Simulation summary

Within PBE, LiLuO2 (R-3m) is found to have a density of 6.13 g/cm³, an energy above competing phases of 102 meV/atom and a cohesive energy of 5.82 eV/atom. K8Ni2Mo3O16 (P1) was studied in r2SCAN+U, where its density equals 2.91 g/cm³ and its energy above competing phases equals 41 meV/atom. ScGa (Cmcm) was studied in PBE, where its density equals 4.72 g/cm³, its energy above competing phases equals -16 meV/atom, its cohesive energy equals 3.98 eV/atom and its states at Fermi level equals 0.89 per eV per atom. MgAuAl (F-43m) was studied in r²SCAN, where its density equals 6.95 g/cm³, its cohesive energy equals 3.36 eV/atom and its states at Fermi level equals 0.384 per eV per atom. BaPtGe2As (I4mm) was studied in r²SCAN, where its density equals 8.39 g/cm³, its energy above competing phases equals 10 meV/atom, its cohesive energy equals 4.41 eV/atom and its states at Fermi level equals 0.22 per eV per atom. Within r²SCAN, K2Fe4O7 (P-31m) is found to have a density of 4.29 g/cm³. NiIn2 (Fm-3m) was studied in r²SCAN, where its density equals 8.17 g/cm³, its energy above competing phases equals 11 meV/atom, its cohesive energy equals 3.34 eV/atom and its states at Fermi level equals 0.43 per eV per atom. Li3Y5W2B20 (Cmmm) was studied in r²SCAN, where its density equals 5.58 g/cm³, its cohesive energy equals 6.02 eV/atom and its states at Fermi level equals 0.269 per eV per atom.